First-principles data

formula, space group, system, method, remark, result
monoclinic Al4P2AsSb, Cm, -, PBEsol, doubtful, electron effective mass 0.32 m_e
monoclinic BaCaZrNbO6, Cm, periodic 1/1 multilayer, PBEsol, doubtful, N(E) within ~0.4 eV of EF 0.202 states/eV per atom
hexagonal TaNbC2, P-6m2, -, PBE, -, N(E) within ~0.4 eV of EF 0.763 states/eV per atom
tetragonal Ti2CuRuNi2Al2, P4mm, periodic 1/1 multilayer, LDA, -, theoretical band-gap energy 0.00 eV